DFT results

When Ba1 Co2 O8 P2 (R-3) is calculated with DFT-PBE, the largest spin moment on one atom is 2.599 μB.